compound & method & remark & 0 K thermochemical threshold energy [eV] \\
\hline
the gas-phase dissociative ionization e⁻ + SnCl3(OSiH3) → SnCl3⁺ + SiH3O + 2 e⁻ & r2SCAN-D4//ωB97X-D3(BJ) & not checked against measurements & 12.32 \\
gas-phase dissociative ionization e⁻ + SiCpH → SiH⁺ + Cp + 2 e⁻ & r2SCAN-D4//ωB97X-D3(BJ) & not checked against measurements & 11.22 \\
the gas-phase dissociative ionization e⁻ + SeCl2 → SeCl⁺ + Cl + 2 e⁻ & ωB97M-V//ωB97X-D3(BJ) & not checked against measurements & 11.79 \\
gas-phase dissociative ionization e⁻ + SiCl(OMe)3 → Si(OMe)3⁺ + Cl + 2 e⁻ & B2GP-PLYP-D3(BJ)//ωB97X-D3(BJ) & not checked against measurements & 11.09 \\
gas-phase dissociative ionization e⁻ + InMe(OH) → InMe⁺ + OH + 2 e⁻ & CCSD(T)//ωB97X-D3(BJ) & not checked against measurements & 9.85 \\
dissociative electron ionisation of an isolated CoCl2(C2H4) molecule giving neutral CoCl(C2H4), Cl⁺ and 2 outgoing electrons & B2GP-PLYP-D3(BJ)//ωB97X-D3(BJ) & not checked against measurements; spin-contaminated & 15.88 \\
gas-phase ion-pair formation e⁻ + AlCl3(PMe3) → AlCl3⁻ + PMe3⁺ + e⁻ & B2GP-PLYP-D3(BJ)//ωB97X-D3(BJ) & not checked against measurements & 8.02 \\
gas-phase dissociative electron attachment e⁻ + InH2(NHtBu) → InH(NHtBu)⁻ + H & PBE0-D3(BJ)//ωB97X-D3(BJ) & not checked against measurements & 1.39 \\